Calculated properties

H interstitial near the SiO2–Ge(001) interface, within amorphous SiO2, 2.4 Å off interface 2, attached to 1 O in charge state q = +1, to 1 H in charge state q = -1 by TASK (remark: one site in one model; one charge is only metastable; the defect moves or rebonds away from this site; the same calculation in HSE06 missed its lab check) → transition level above valence band of Ge (0/-1) -0.23 eV
ruthenium metal (Ru) (Fm-3m), shear plane (001), shear direction [110], remaining stresses zero by DFT-PBEsol (remark: not checked against measurements; in r2SCAN an instability sets in before the peak) → engineering shear strain at the peak stress 21 %
amorphous In-Zn mixed oxide with a molar In-to-Zn ratio of 5:1, O atom (bonded to 3 In and 1 Zn; 3.11 Å from the defect) at an O vacancy (charge 0; the missing O was bonded to 3 In; nearest metals In at 1.6 Å, In at 1.9 Å, In at 2.1 Å, In at 3.6 Å and In at 3.6 Å) by HSE06 on r2SCAN geometries (remark: such values missed their lab check; a learned potential made the glass; the sign means little, as η is near 1) → quadrupole coupling C_Q of ¹⁷O 2.74 MHz
gaseous Mo(NtBu)2, name: bis(tert-butylimido)molybdenum by G0W0@ωB97X-D3(BJ)//ωB97X-D3(BJ) (remark: not checked against measurements; a ground state's spin is unsure) → binding energy of occupied level 7 (counted from the highest, with levels of like energy grouped) 10.0 eV, binding energy of occupied level 8 (counted from the highest, with levels of like energy grouped) 11.7 eV, binding energy of occupied level 9 (counted from the highest, with levels of like energy grouped) 12.0 eV, binding energy of occupied level 10 (counted from the highest, with levels of like energy grouped) 12.3 eV, binding energy of occupied level 11 (counted from the highest, with levels of like energy grouped) 12.6 eV, binding energy of occupied level 12 (counted from the highest, with levels of like energy grouped) 12.9 eV
bare (111) slab of bixbyite-phase In2O3, F atom (bonded to In of the surface) of reacted ClF3 (split into ClF2 (on In and O) and F (on In)), surface coverage 0.56 nm⁻² by PBEsol ΔSCF on r2SCAN+rVV10 geometries (remark: not checked against measurements; other products may be lower) → core-level F 1s binding-energy shift (relative to F bonded to Cl in gaseous ClF3, a mean over 3 such atoms) -4.19 eV
alpha-aluminum oxide (R-3c), Si(Al) defect, net spin moment: 1 μB for charge -2, 0 μB for charge -3 by HISS → mass-weighted displacement ΔQ between the charge states (-2/-3) 5.41 amu^½ Å, largest displacement of an atom between the charge states (-2/-3) 0.79 Å
non-crystalline In–Ga–Zn oxide with [In]:[Ga]:[Zn] = 5:1:3, metal with a share of the trapped electrons at an O vacancy holding one H (charge -1; with two electrons trapped on metals) by r2SCAN ΔSCF (remark: not checked against measurements; a learned potential made the glass; without the cell's charged background, about 0.2 eV higher per unit of positive charge; most sites may ionize in a larger cell; most sites are probably less stable than at charge +1) → core-level Ga 2p binding-energy shift (relative to its element's mean in the defect-free film, mean over 4 sites where that is Ga) -0.39 eV, core-level Ga 2p binding-energy shift (relative to its element's mean in the defect-free film, lowest of 4 sites where that is Ga) -0.74 eV, core-level Ga 2p binding-energy shift (relative to its element's mean in the defect-free film, highest of 4 sites where that is Ga) -0.16 eV, core-level In 3d binding-energy shift (relative to its element's mean in the defect-free film, mean over 30 sites where that is In) -0.35 eV, core-level In 3d binding-energy shift (relative to its element's mean in the defect-free film, lowest of 30 sites where that is In) -0.66 eV, core-level In 3d binding-energy shift (relative to its element's mean in the defect-free film, highest of 30 sites where that is In) 0.02 eV
a single Al adatom on monolayer WS2 by rev-vdW-DF2 (remark: the same calculation in r2SCAN+rVV10 missed its lab check on barriers) → hopping diffusion barrier in the easiest direction 0.158 eV
amorphous In-Zn mixed oxide with a molar In-to-Zn ratio of 1:2, Zn atom (bonded to 4 O; 3.63 Å from the defect) at an O vacancy holding one H (charge +1; as H on metal; the missing O was bonded to 2 In and 2 Zn; nearest metals Zn at 1.9 Å, In at 2.1 Å, In at 2.2 Å, Zn at 2.7 Å and Zn at 3.4 Å) by LAK on r2SCAN geometries (remark: such values missed their lab check; a learned potential made the glass; includes a lasting rearrangement of the glass) → quadrupole coupling C_Q of ⁶⁷Zn 13.3 MHz
formation of Al(CH3)2* and H* from AlH(CH3)2* on the Al/Sc-terminated Al3Sc(111) slab at an initial coverage of 10.3 Sc* per nm², lateral cell area: 1.16 nm² by harmonic transition-state theory on r2SCAN+rVV10//rev-vdW-DF2 (remark: the same calculation in rev-vdW-DF2 missed its lab check on clean surfaces' barriers; may include the slab's own magnetism; the program warned about an electronic state) → log10 of the backward rate constant in s⁻¹ (300 °C, per site at unit coverages) 7.2
monoclinic HfO2 (P21/c), Ti on Hf's site next to interstitial N, net spin 0 μB at charge -1 and 1 μB at charge -2, in a metastable form at charge -1 by DD-r2SCAN (remark: one charge is never the lowest (negative U); such values missed their lab check) → vertical emission energy if radiative (electron capture at charge -1) 1.24 eV, vertical photoionization energy (electron release from charge -2) 3.20 eV
(101) surface of α-cristobalite SiO2 with 4.9 Q³ silanols/nm², those unreacted O-H bonds that were held in place (3 per cell) around the step O-H* + HfBr4 → O-HfBr3* + HBr, A_cell = 1.6 nm² by finite-field PBEsol (remark: not checked against measurements; each bond is taken as a local mode) → summed infrared intensity of their stretches (before the step, field normal to the surface) 23 km/mol
amorphous In-Ga oxide (In:Ga = 1:5), Ga atom (bonded to 5 O; 3.14 Å from the defect) at an O vacancy (charge +2; the missing O was bonded to 1 In and 2 Ga; nearest metals Ga at 2.4 Å, Ga at 2.6 Å, In at 2.6 Å, In at 3.0 Å and Ga at 3.1 Å) by HSE06 on r2SCAN geometries (remark: such values missed their lab check; a learned potential made the glass; includes a lasting rearrangement of the glass) → quadrupole coupling C_Q of ⁷¹Ga -9.0 MHz
N on O's site near the interface of amorphous HfO2 on amorphous InGa3Zn2O8, 1.5 Å into the amorphous InGa3Zn2O8 from interface 1, at a site bonded to 2 Ga + 1 Hf, Fermi level at the VBM of amorphous InGa3Zn2O8, against N2 molecules and O2 molecules by DFT-HSE06 (remark: one site in one model; a nearby site is lower; a lower state of another sort isn't counted; includes a wider rearrangement of the stack; not converged with the cell's size; an unsure charge correction; not checked against measurements) → formation energy (charge +3) -3.84 eV
ZnTe (F-43m) with N on 3.12% of the Te sites (5.6×10²⁰ cm⁻³), periodic array of neutral dopants, at the undoped r2SCAN+rVV10 lattice, no spin-orbit coupling by DFT-r2SCAN (remark: the same calculation in HSE06 missed its lab check) → calculated change in the band gap (undoped host with as many holes in jellium) 0.010 eV, rise of the absorption edge (undoped host with as many holes in jellium) 0.300 eV, optical effective mass (undoped host with as many holes in jellium) 0.525 m_e, unscreened plasma energy (undoped host with as many holes in jellium) 1.21 eV
a single Ag adatom on diamond(111), with one H on each top C atom by DFT-PBEsol (remark: the same calculation in r2SCAN+rVV10 missed its lab check on barriers; a barrier under about 0.01 eV isn't resolved) → hopping diffusion barrier in the easiest direction 0.007 eV